First-principles data

compound  case  method  remark  Zn 2p core-level shift (CLS) from the mean Zn binding energy in the pristine film [eV]
amorphous indium-zinc oxide (1:2 In:Zn)  Zn atom (neighbours O at 1.94, 2.02, 2.03, 2.06 and 2.29 Å; nearest metal Zn at 2.97 Å; 2.92 Å from the defect) at interstitial H (charge +1; as a hydroxyl; nearest metals Zn at 2.3 Å, Zn at 2.5 Å, In at 2.7 Å, In at 2.7 Å and In at 2.7 Å)  r2SCAN ΔSCF  not checked against measurements; a learned potential made the glass; without the cell's charged background, about 0.2 eV higher per unit of positive charge  -0.07
amorphous In-Ga-Zn oxide (In:Ga:Zn = 2:1:2)  Zn atom (neighbours O at 1.87, 1.94 and 2.01 Å; H at 1.62 Å; nearest metal Zn at 2.70 Å; 1.62 Å from the defect) at an O vacancy holding two H (charge 0; as two H on metals; the missing O was bonded to 2 In and 1 Zn; nearest metals Zn at 2.0 Å, In at 2.1 Å, Zn at 2.9 Å, In at 3.1 Å and Zn at 3.4 Å)  r2SCAN ΔSCF  not checked against measurements; a learned potential made the glass; includes a lasting rearrangement of the glass  -0.12